Simulation summary

| formula | case | theory | remark | core-level Hf 4f7/2 binding-energy shift (relative to the substrate's own line) [eV] |
|---|---|---|---|---|
| hydroxylated monoclinic HfO2(001) surface (7.6 bridging OH/nm²) | surface Hf atom (bonded to 6 O, and to O of the adsorbate; 1.0 Å below the adsorbate-free surface's top heavy atom) beside the adsorbed product of the step O-Hf(C5H5)(NMe2)2* + H2O → O-Hf(C5H5)(NMe2)(OH)* + HNMe2 (earlier: HfCp(NMe2)3 binds at O-H and loses NMe2 as HNMe2), areal coverage of 0.95 per square nanometer | HSE06 ΔSCF on r2SCAN+rVV10 geometries | its lab check passed, but had no case like this; the product may have lower forms; less sure for a transition metal in a compound | 0.05 |